Q: What does r²SCAN give for the Σ25 (430)[001] symmetric tilt grain boundary in fcc Cu?
A: The shortest Cu-Cu distance is 2.28 Å.